## HfZrO4 (Pc), complex of Hf-site Si and an O vacancy defect, polar ortho. phase, Hf and Zr (001) planes stacked alternately, O site of coordination number 3, net charge -1, C1 defect symmetry
PBEsol at r2SCAN's lattice results
mean distance from Si to 2 O neighbours (for the defect's Si): 1.743 Å